{"compound": "VMoGe4", "space_group": "Cmme", "system": "(2+2) SL", "method": "PET-MAD-S 1.6 (machine-learned potential)", "bulk modulus [GPa]": 148}
{"compound": "Ba2SrMgSe4", "space_group": "P2/m", "method": "HSE06", "calculated band gap [eV]": 2.7}
{"compound": "Cs2LaReN4", "space_group": "I-4", "method": "PBEsol", "calculated band gap [eV]": 1.9}
{"compound": "ScTiAu2", "space_group": "Pmm2", "system": "(1+1) SL", "method": "WC", "density of states within about 0.4 eV of the Fermi level [states/eV per atom]": 1.030, "spin polarisation near the Fermi level [%]": 16.57, "largest spin moment on one atom [μB]": 0.462}
{"compound": "Cu2C2N2SeS", "space_group": "Pc", "system": "2 + 2 superlattice", "method": "PET-OMAD-S (machine-learned potential)", "shear modulus (Hill average) [GPa]": 15.51, "Young's modulus (Hill average) [GPa]": 42.10, "Poisson's ratio (Hill average)": 0.357, "longitudinal speed of sound in a polycrystal [km/s]": 4.536, "transverse speed of sound in a polycrystal [km/s]": 2.140, "elastic Debye temperature [K]": 274.7}
{"compound": "Ag2SnP2", "space_group": "P-3m1", "method": "OFR2", "density of states within about 0.4 eV of the Fermi level [states/eV per atom]": 0.395}
{"compound": "NbS2H", "system": "sheet, two layers, turned 180°, S over Nb", "method": "HSE03", "calculated band gap [eV]": 2.5}
{"compound": "ordered CdSi0.5Ge0.5N2", "space_group": "P2221", "system": "(2+2) SL", "method": "LAK", "volume [Å³ per atom]": 13}